DFT results

CrPaTe₄ (chromium protactinium telluride) in C2/m / r2SCAN+rVV10 / E_form: -0.7 eV/atom
Ti4Sb in Imma / DFT (r2SCAN) / E_form: -0.3 eV/atom
MgAuGa5 in P4/mmm / DFT (r2SCAN) / E_form: 0.0 eV/atom
Ta₂NiTe₇ (tantalum nickel telluride) in C2/m / r2SCAN+rVV10 / E_form: -0.3 eV/atom
V2MoAl in P4/mmm / DFT (r2SCAN) / E_form: -0.2 eV/atom
Hf₂CoIr₂CuGa₂ in P-4m2 / DFT (r2SCAN) / E_form: -0.6 eV/atom
YCrF₇ (yttrium chromium fluoride) in P2₁/c / r2SCAN+U / E_form: -3.5 eV/atom
Ti5AlSb3 in P63/mcm / DFT (r2SCAN) / E_form: -0.6 eV/atom
Np₂O₂Cl₄F in Cmmm / DFT (r2SCAN) / E_form: -2.7 eV/atom
C₈H₈K₂O₈Zn in C2/c / r2SCAN+rVV10 / E_form: -1.0 eV/atom
Cd₅MnBr₁₂ (cadmium manganese bromide) in C2/m / r2SCAN+U+rVV10 / E_form: -1.1 eV/atom
La4In3Sn in Pmm2 / DFT (r2SCAN) / E_form: -0.7 eV/atom
Li₇AuN₂ (lithium gold nitride) in Cmmm / DFT (r2SCAN) / E_form: -0.4 eV/atom
ZrRuIrAl in F-43m / DFT (r2SCAN) / E_form: -1.0 eV/atom
BiMg30MnO32 in P4/mmm / r2SCAN+U / E_form: -2.9 eV/atom
Th2AsI2 in P-3m1 / r2SCAN+rVV10 / E_form: -1.4 eV/atom
CsZn₂(BO₃)F₂ in R32 / DFT (r2SCAN) / E_form: -2.4 eV/atom
Ge5Si11 in P1 / DFT (r2SCAN) / E_form: 0.0 eV/atom
Rb₂NaBP₂ in C2/m / r2SCAN+rVV10 / E_form: -0.5 eV/atom
Zr₂OsPtSb₂ (zirconium osmium platinum antimonide) in I-42d / DFT (r2SCAN) / E_form: -0.9 eV/atom
Rb4Tl3AgBr8 in R-3m / r2SCAN+rVV10 / E_form: -1.4 eV/atom
CaAc2TcO6 in P21/c / DFT (r2SCAN) / E_form: -3.1 eV/atom
Mn2Pd3Cu2 in C2/m / DFT (r2SCAN) / E_form: -0.3 eV/atom
Ba₃MgTe₂O₉ in P-3m1 / DFT (r2SCAN) / E_form: -2.3 eV/atom
K₂GaNpCl₆ (potassium gallium neptunium chloride) in R3 / r2SCAN+U / E_form: -2.0 eV/atom
Sc-Hf-Ni-Ga compound ScHfNi₂Ga₄ in Amm2 / DFT (r2SCAN) / E_form: -0.6 eV/atom
C₁₈H₁₅ClN₄O₂ in P-1 / r2SCAN+rVV10 / E_form: -0.1 eV/atom
SnVSbO₆ in P-31c / r2SCAN+U / E_form: -2.0 eV/atom
Ag₈SiS₆ in Pmn2₁ / DFT (r2SCAN) / E_form: -0.3 eV/atom
La(CN₂)F in P2₁/m / DFT (r2SCAN) / E_form: -1.9 eV/atom
AgBiCoF6 in P-31c / r2SCAN+U / E_form: -2.1 eV/atom
La-Rh-In compound LaRh₃In₂ in P6/mmm / DFT (r2SCAN) / E_form: -0.7 eV/atom